- monoclinic Al$_2$Ga$_5$P$_4$Sb$_3$ (Cm), neutral phosphorus monovacancy (VP) (site 4 of 4), 42-atom host supercell: r²SCAN mean radial displacement of the defect's first coordination shell (positive outward) -0.441 Å, maximum atomic displacement in the host lattice 1.506 Å